Simulation summary

transition state for diffusion of Cl into the Si-terminated C49-TiSi2(021) surface, axes a < c < b, 1.2 Cl atoms/nm², between its most stable site up to 2.37 Å deep and that 2.37 to 4.73 Å deep
functional: rev-vdW-DF2
remark: the real surface would probably be partly covered by its own adatoms; the saddle leads to a state with a displaced host atom
Cl vibrational frequency (lower of two transverse modes, frozen lattice): 331 cm^-1
wavenumber ν̃ of the higher of two localised Cl modes across the path in a static lattice: 413 cm^-1